Calculated properties

Task: estimate the r2SCAN meta-GGA result for MnFe5Ir2 (P4/mmm).
Answer: gain of a non-collinear order over the lowest collinear one 0.0 meV per magnetic atom, gain of a non-collinear order with the crystal held 0.0 meV per magnetic atom, gain of a non-coplanar order over the lowest flat or collinear one 0.0 meV per magnetic atom, gain of the lowest order found, collinear or not, over the try's own 0.0 meV per magnetic atom, net moment per magnetic atom with spins free to turn 1.83 μB and magnetisation with spins free to turn 1.25 T